First-principles data

When an ordered monolayer of the carboxylic acid C7H6O2 (R-COOH → RCOO* + ½ H2, R = phenyl) on unpassivated θ-TaN(0001), Ta-terminated (4.48 molecules per nm², 2 per cell) is calculated with BEEF-vdW on rev-vdW-DF2 geometries (remark: this kind of calculation missed its lab check; such changes were mostly too negative; a carboxylate has bent over, and binds through its carbon too; a packing with broken molecules is lower, so the layer may not last), the work function change upon coating is -1.57 eV.
When an ordered monolayer of the thiol C18H38S (R-SH → RS* + ½ H2, R = octadecyl) on clean Co(0001) (5.44 molecules per nm², 2 per cell) is calculated with optB88-vdW on rev-vdW-DF2 geometries (remark: this kind of calculation missed its lab check; such changes were mostly too negative; noisy by about 0.05 eV), the work function change upon coating is -1.71 eV.
We ran r2SCAN+rVV10 on rev-vdW-DF2 geometries on an ordered monolayer of the alcohol C18H38O (R-OH → RO* + ½ H2, R = octadecyl) on clean Al(111) (4.15 molecules per nm², 2 per cell) (remark: this kind of calculation missed its lab check; such changes were mostly too negative; a thicker slab binds a little more weakly) and found that its work function change upon coating is -0.84 eV.
When an ordered monolayer of the thiol C8H18S (R-SH → RS* + ½ H2, R = octyl) on clean Re(0001) (3.81 molecules per nm², 1 per cell) is calculated with optB88-vdW on rev-vdW-DF2 geometries (remark: this kind of calculation missed its lab check; such changes were mostly too negative; noisy by about 0.05 eV), the work function change upon coating is -1.61 eV.
We ran rev-vdW-DF2 on an ordered monolayer of the thiol C11H24S (R-SH → RS* + H*, R = undecyl, H* on a surface anion) on unpassivated (101̄0) face of wurtzite ZnO (2.98 molecules per nm², 1 per cell) (remark: this kind of calculation missed its lab check; such changes were mostly too negative) and found that its ΔWF upon coating (vacuum-level offset, band bending not included) is -1.15 eV.
We ran r2SCAN+rVV10 on rev-vdW-DF2 geometries on an ordered monolayer of the alcohol C10H5F17O (R-OH → RO* + H*, R = 1H,1H,2H,2H-perfluorodecyl, H* on a surface anion) on bare β-Ga2O3(010) (2.91 molecules per nm², 2 per cell) (remark: this kind of calculation missed its lab check; such changes were mostly too negative) and found that its ΔWF upon coating (vacuum-level offset, band bending not included) is -0.15 eV.
When an ordered monolayer of the silanetriol C7H10O3Si (O-H* + R-Si(OH)3 → O-Si(OH)2R* + H2O, R = benzyl) on OH-terminated 4H-SiC(0001), one OH per outermost Si atom (3.49 molecules per nm², 2 per cell) is calculated with BEEF-vdW on rev-vdW-DF2 geometries (remark: this kind of calculation missed its lab check; on the hexagonally stacked one of this polytype's two terraces; such changes were mostly too negative; the silanes aren't cross-linked; the uncoated slab has two close forms, which differ in work function), the ΔWF upon coating (vacuum-level offset, band bending not included) is 0.65 eV.
We ran optB88-vdW on rev-vdW-DF2 geometries on an ordered monolayer of the carboxylic acid C5H10O2 (R-COOH → RCOO* + ½ H2, R = butyl) on bare (100) surface of ZrN (3.18 molecules per nm², 1 per cell) (remark: this kind of calculation missed its lab check; such changes were mostly too negative; noisy by about 0.05 eV) and found that its work function change upon coating is 0.13 eV.